c-silicon, antimony substitutional next to a vacancy, charge -2, spin 1/2, about D3d symmetry, nucleus: Si with 3 Si at 2.34 to 2.39 Å and 1 Sb at 2.82 Å, with the most spin, mean of 6 alike; DD-PBE0 on HSE06 geometries (remark: probably depends on the cell's size; sensitive to the k-mesh; rough, as it's sensitive to the k-mesh; the isotropic part lacks core polarization); ²⁹Si isotropic hyperfine coupling constant -39.2 MHz; anisotropic HF interaction constant b for ²⁹Si (defined by A∥ = a + 2b) -5.92 MHz